Simulation summary

amorphous InGaZnO_x (In/Ga/Zn molar ratio 3/2/1), Ga atom (bonded to 4 O; 2.73 Å from the defect) at interstitial H (charge +1; as a hydroxyl; nearest metals Ga at 2.4 Å, In at 2.6 Å, Ga at 2.7 Å, Ga at 3.1 Å and Ga at 3.2 Å) by DFT-r2SCAN (remark: such values missed their lab check; a learned potential made the glass; includes a lasting rearrangement of the glass) -> quadrupole coupling C_Q of ⁷¹Ga -11.6 MHz, field-gradient asymmetry η 0.20